First-principles data

CaRuPb2O6 in R-3, uniaxially strained by +3% along [1-100] by r2SCAN+rVV10 → magnetic moment 0.20 μ_B/atom
HfV2N2 in Immm, using the HfTi2N2 cell parameters by PET-OMAD-S (machine-learned potential) → bulk modulus B 136 GPa
CdS2O7 in P-1 by TASK → conduction-band effective mass 0.67 m_e
Ca3PClBr2 in P4/mmm by DFT (PBEsol) → bulk modulus B 41 GPa
Fe2AsTe in P63/mmc by DFT (PBEsol) → near-Fermi-level density of states (DOS, window half-width ≈ 0.2 eV) 1.028 states/eV per atom, spin polarisation of the electronic states near the Fermi level -13.00 %, isotropic shear modulus μ (Hill approximation) 49.60 GPa, Young's modulus (Voigt–Reuss–Hill average) 128.6 GPa, elastic tensor component C11 188.6 GPa, elastic tensor component C12 84.58 GPa
CsSnBr3 (cesium tin tribromide) in P4/mbm by WC → theoretical E_g (direct) 0.612 eV
MgHfNi4 in F-43m by r2SCAN meta-GGA → cell parameter a 6.770 Å, density 9.365 g/cc, average distance from each atom to its closest neighbor 2.523 Å, minimum first-shell distance around Mg 2.806 Å, first-shell Mg bond distance (max.) 2.932 Å
CaInVF6 in P312 by TASK → magnetic moment 0.22 μ_B/atom
Ni3Au2AgPb2 in Amm2 by PET-OMat-S (machine-learned potential) → isotropic shear modulus μ (Hill approximation) 11.50 GPa, Young's modulus (Voigt–Reuss–Hill average) 32.54 GPa, VRH Poisson's ratio 0.415, longitudinal sound speed in the polycrystalline material 2.561 km s⁻¹, isotropic aggregate V_S 0.976 km s⁻¹, Debye characteristic temperature from elastic data 124.0 K
NaBiTi2O6 in C2/c by DFT (PBEsol) → V/N 15.3 A^3/atom
TiRu2Si in Fm-3m, -0.5% uniaxial strain along [110] by DFT-LDA → near-Fermi-level density of states (DOS, window half-width ≈ 0.2 eV) 0.037 states/eV per atom
CmPt2 in Fd-3m, at p = 3 GPa by r2SCAN meta-GGA → near-Fermi-level density of states (DOS, window half-width ≈ 0.2 eV) 0.386 states/eV per atom, spin polarisation of the electronic states near the Fermi level 20.04 %, maximum local spin moment 6.871 μ_B